Simulation summary

## Ga2AlN3 [Cm]
PBEsol results
electron effective mass: 0.22 m0

## KF [Fm-3m], +2% uniaxial strain along [001]
revPBE+D3(BJ) results
electron effective mass: 0.56 m0

## CsLuC2O6 [C2/c], -2% uniaxial strain along [100]
PBEsol results
electron effective mass: 1.03 m0

## Ga2Al3YN6 [P3m1]
PBEsol results
electron effective mass: 0.45 m0

## InScO3 [Cm]
PBEsol results
electron effective mass: 0.33 m0

## HfZn2SiO6 [R3]
PBEsol results
electron effective mass: 0.36 m0

## vacancy-ordered double perovskite TiK2Cl6, -0.8% uniaxial deformation along [110]
PBEsol results
remark: doubtful
electron effective mass: 2.04 m0

## SD-Li2PNO2, biaxial ε_∥ = +2%, (010) plane
PBEsol results
electron effective mass: 0.58 m0